First-principles data

r2SCANh gives B₂AsP [P4̄m2, tetragonal] (remark: doubtful: it includes the strain energy of another functional's geometry) an E_mix (ref. BP and BAs, both F4̄3m) of 15.62 meV atom⁻¹.